formula  symmetry  case  method  compression modulus [GPa]
MoRu<sub>2</sub>Al  Fm-3m, no. 225  on the lattice of MoCo2Al  DFT-LDA  482